Calculated properties

Task: estimate the r2SCAN+rVV10//rev-vdW-DF2 result for the reaction IrCl(CO)3(g) + 3/2 HCHO(g) → Ir(s) + 9/2 CO(g) + H2(g) + HCl(g) (remark: this method missed its lab check, putting depositions too far uphill).
Answer: ΔE_elec of reaction 2.71 eV, Gibbs reaction energy at 200 °C, all gases at 1 bar each -0.21 eV, Gibbs reaction energy at 300 °C, all gases at 1 bar each -0.74 eV and Gibbs reaction energy at 400 °C, all gases at 1 bar each -1.26 eV

Task: estimate the rev-vdW-DF2 result for the reaction TiF4(g) + 3/2 Si2Cl6(g) + 9/2 H2(g) → TiSi2(s) + SiF4(g) + 9 HCl(g) (remark: this method missed its lab check, putting depositions too far uphill).
Answer: ΔE_elec of reaction 5.59 eV, Gibbs reaction energy at 200 °C, all gases at 1 bar each 3.56 eV, Gibbs reaction energy at 300 °C, all gases at 1 bar each 3.15 eV and Gibbs reaction energy at 400 °C, all gases at 1 bar each 2.73 eV